Calculated properties

Within PBEsol ΔSCF on r²SCAN+rVV10 geometries, a C atom (bonded to 3 H and C) of intact adsorbed EtSH on hydroxyl-covered m-HfO2(-111) with terminal OH at 2.3/nm², bridging OH at 2.3/nm² and H2O at 2.3/nm² (adsorbed at an areal density of 0.76/nm²) (remark: its lab check passed, but had no case like this) is found to have a BE(C 1s) relative to E_vac of the surface prior to adsorption (single-line experimental calibration) of 290.06 eV.